Calculated properties

Within rSCAN, YCoIn5 (space group P4/mmm, tetragonal) is found to have a calculated electronic band gap of 0.00 eV.
TaIrO4 (space group Pmn2_1, orthorhombic) was studied in HSE, where its calculated electronic band gap equals 0.59 eV.
Within GGA-PBEsol, Pt3Pd7 (space group Amm2, orthorhombic) is found to have a calculated electronic band gap of 0.00 eV.
HgSnF6 (space group R-3) was studied in QSGW, where its calculated electronic band gap equals 7.57 eV.